amorphous MoO3 with 4.1 OH/nm² (model of the native oxide on Mo), reaction O-[C3H9Si]* + Hf(NMe2)4 → O-Hf(NMe2)3* + [C3H9Si]NMe2 (Hf(NMe2)4 = tetrakis(dimethylamido)hafnium) at a full inhibitor layer of (dimethylamino)trimethylsilane (bound by SiMe3(NMe2) + H* → SiC3H9* + C2H7N; 2.7 per nm²), 1.46 nm² cell
functional: rev-vdW-DF2//r2SCAN+rVV10
remark: not checked against measurements; its electronic state is in doubt; one patch of a glass that a learned potential made
ΔE_rxn (separated reactants → separated products): -0.59 eV

the gas-phase dissociative electron attachment e⁻ + tBuNHNH2 → CH3C(CH2)(CH3)NHNH2⁻ + H, parent molecule: tert-butylhydrazine
functional: CCSD(T)//ωB97X-D3(BJ)
remark: not checked against measurements
thermochemical onset at 0 K: 3.66 eV

clean (0001) surface of cobalt, surface Co atom (bonded to 9 Co, and to F of the adsorbate; level with the adsorbate-free surface's top heavy atom; one of 6 alike) beside reacted NF3 (split into N (on Co) and 3 × F (on Co)), coverage 1.19 per nm²
functional: r2SCAN ΔSCF on r2SCAN+rVV10 geometries
remark: its lab check passed, but had no case like this; its calibration, in a metal, may not carry over; other products may be lower; about the mean of a spin-split line
Co 2p3/2 core-level binding energy relative to E_F (calibrated against one experimental peak): 778.38 eV

reaction MoH2Cp2* → MoH2(cyclo[CCHCHCHCH])(Cp)* + H* on Si-terminated Mo3Si(110)
functional: r2SCAN+rVV10//rev-vdW-DF2
remark: the same calculation in rev-vdW-DF2 missed its lab check
energy barrier for the surface reaction from the adsorbed initial state: 0.20 eV
E_a,app (from the gas-phase reactant): -1.25 eV